1. CuCdScO3 in R3m, no. 160: r2SCAN+rVV10 bulk elastic modulus 138 GPa
2. Sc5As2Te4 in P2/m, no. 10: r2SCAN bulk elastic modulus 62 GPa
3. L10 NiCu: r2SCAN bulk elastic modulus 193 GPa
4. V7S13 in R3, no. 146: r2SCAN bulk elastic modulus 49 GPa
5. MgIrAs in C2/m, no. 12: r2SCAN+rVV10 bulk elastic modulus 118 GPa
6. RuPt2P6 in P-31m, no. 162: r2SCAN bulk elastic modulus 172 GPa
7. Sc3Zr2N5 in I4/mmm, no. 139: r2SCAN+rVV10 bulk elastic modulus 240 GPa
8. NbTeCl3OF4 in Cm, no. 8: r2SCAN+rVV10 bulk elastic modulus 27 GPa
9. SrCu9Au4 in I4/mcm, no. 140: r2SCAN bulk elastic modulus 115 GPa
10. Cd4Mn5SbTe8 in I-4m2, no. 119: r2SCAN+rVV10 bulk elastic modulus 42 GPa
11. Sr2Rh3Ir2B4 in Fmmm, no. 69: r2SCAN bulk elastic modulus 167 GPa
12. Y5N3S2 in R-3m, no. 166: r2SCAN bulk elastic modulus 132 GPa
13. CsLaNi3Hf2Te6 in P31m, no. 157: r2SCAN bulk elastic modulus 20 GPa
14. Li2Si3O7 in Cmc21, no. 36: r2SCAN bulk elastic modulus 65 GPa
15. Ta2N in Pnnm, no. 58: r2SCAN bulk elastic modulus 298 GPa [measured: Ta2N (phase not stated): bulk modulus = 360 GPa]
16. ordered Sn0.75Ge0.25 in P-4m2, no. 115: r2SCAN+rVV10 bulk elastic modulus 50 GPa
17. InSn5Te4 in I4/mmm, no. 139: r2SCAN bulk elastic modulus 43 GPa
18. Tb5YN4 in P-3m1, no. 164: r2SCAN bulk elastic modulus 100 GPa
19. CuGaGe2N4 in I-4, no. 82: r2SCAN+rVV10 bulk elastic modulus 202 GPa
20. YRh3Ga2 in Imma, no. 74: r2SCAN bulk elastic modulus 157 GPa
21. Tl2InTaSe4 in I-42m, no. 121: r2SCAN+rVV10 bulk elastic modulus 26 GPa
22. CuAsSe in Pnma, no. 62: r2SCAN bulk elastic modulus 68 GPa
23. Sc2Pd4SnGe in P4/mmm: PBEsol bulk elastic modulus 145 GPa
24. CuNi3O4 in Cmmm, no. 65: r2SCAN+U bulk elastic modulus 198 GPa